Within DFT (r2SCAN), tetragonal ZnBeSe₂ (I4̄2d) is found to have a conduction-band effective mass of 0.22 m₀.
orthorhombic CuNbS₃ (Pnma) was studied in r2SCAN+rVV10, where its conduction-band effective mass equals 1.56 m₀.
Within DFT (r2SCAN), orthorhombic Ca₂CdP₂ (Cmc2₁) is found to have a conduction-band effective mass of 0.46 m₀.
rhombohedral NaBi(BO₃)₂ (R3̄) was studied in DFT (r2SCAN), where its conduction-band effective mass equals 1.21 m₀.
tetragonal BeIn₂S₄ (I4̄) was studied in DFT (r2SCAN), where its conduction-band effective mass equals 0.29 m₀.
Within HSE06 with spin-orbit coupling where it matters, monoclinic NaSbS₂ (carriers: both) is found to have a conduction-band effective mass of 0.58 m₀.
rhombohedral AlCmO₃ (R3̄c) was studied in DFT (r2SCAN), where its conduction-band effective mass equals 14.02 m₀.